First-principles data

Calculations on Fr2KInH2F4 [I4/mmm] with r2SCAN meta-GGA (remark: doubtful) yield a harmonic mean of the directional hole effective masses of 5.058 m₀.
With DFT (PBEsol), we obtain for Li2HgSiSe4 [I-42m] a harmonic mean of the directional hole effective masses of 1.270 m₀, an arithmetic mean of the Voigt and Reuss shear moduli of 14.11 GPa, a Hill Young's modulus E_H of 37.61 GPa, a stiffness matrix element C11 of 55.45 GPa, a stiffness matrix element C12 of 37.60 GPa and a stiffness matrix element C13 of 28.54 GPa.
Calculations on In3B2P3As2 [Imm2] with r2SCAN meta-GGA (remark: doubtful: the gap is so narrow that the bands may be inverted) yield a harmonic mean of the directional hole effective masses of 0.127 m₀.
With r2SCAN meta-GGA, we obtain for HgZn3SeTe3 [Pmm2] (remark: doubtful) a harmonic mean of the directional hole effective masses of 0.461 m₀.
With r2SCAN meta-GGA, we obtain for HgGeCl6 [R-3] a harmonic mean of the directional hole effective masses of 1.487 m₀.
Calculations on Ga4BP5 [I-4m2] with DFT (PBEsol) yield a harmonic mean of the directional hole effective masses of 0.228 m₀, an arithmetic mean of the Voigt and Reuss shear moduli of 60.55 GPa, a Hill Young's modulus E_H of 150.1 GPa, a stiffness matrix element C11 of 181.8 GPa and a stiffness matrix element C12 of 36.00 GPa.
Calculations on MgHgS2 [Cm] with GLLB-SC (remark: doubtful) yield a harmonic mean of the directional hole effective masses of 1.294 m₀.
Calculations on In3GaAlP5 [Cm] with DFT (PBEsol) yield a harmonic mean of the directional hole effective masses of 0.203 m₀, an arithmetic mean of the Voigt and Reuss shear moduli of 37.88 GPa, a Hill Young's modulus E_H of 97.00 GPa, a Hill-averaged Poisson ratio of 0.280 and a Vickers hardness (empirical model) of 5.721 GPa.